Simulation summary

BaCa2Cd in Cmcm | r2SCAN-L (remark: doubtful: it includes the strain energy of another functional's geometry) | formation energy per atom -0.17 eV per atom
Zn2InSb2 in I4/mmm | rMS-RPBEl (remark: doubtful: it includes the strain energy of another functional's geometry) | formation energy per atom 0.06 eV per atom
ZnAl2GeO6 in R3 | DFT-r2SCAN | formation energy per atom -2.56 eV per atom
Ti2PdAg in Fm-3m | DFT-r2SCAN | formation energy per atom -0.17 eV per atom
UAsSb in P4/nmm | PET-OMat-S (machine-learned potential) | formation energy per atom -0.51 eV per atom
InMoN2 in Pmm2 | RPA@r2SCAN | formation energy per atom 0.30 eV per atom
V4PbSiN2 in P2/m | rev-vdW-DF2 (remark: doubtful: it includes the strain energy of another functional's geometry) | formation energy per atom -0.59 eV per atom
SiSb4Se7 in P-3m1 | vdW-DF3-opt2 | formation energy per atom -0.21 eV per atom
MnNiAl2 in P4/mmm | RPA@PBEsol (remark: doubtful: it includes the strain energy of another functional's geometry) | formation energy per atom -0.42 eV per atom
Fe2Ni12GaSn in I4/mmm | DFT-r2SCAN (remark: doubtful: it includes the strain energy of another functional's geometry) | formation energy per atom -0.15 eV per atom
Mg2ZnO3 in P-3m1 | DFT-PBEsol | formation energy per atom -2.35 eV per atom
Ba2AlGaSn2H2 in P3m1 | DFT-r2SCAN | formation energy per atom -0.62 eV per atom